Simulation summary

1. α-cristobalite SiO2(101) with 4.9 OCH3 per nm², etch step (*O)3Si(OCH3) + HF(g) + HF(g) → (*O)2SiF(OCH3) + *OH + HF(g) (HF breaking the Si-O back bond, with a second HF as the proton's relay), 1.63 nm² cell: r²SCAN+rVV10 vibrational zero-point correction to ΔE‡ with respect to the pre-reaction adsorption complex -0.05 eV, ΔE_ZPE of the transition state vs. separated reactants 0.11 eV, ZPVE correction to ΔE_coads of the two molecules in the pre-reaction state 0.15 eV, ZPVE term in ΔE_r (sep. reactants → sep. products) 0.09 eV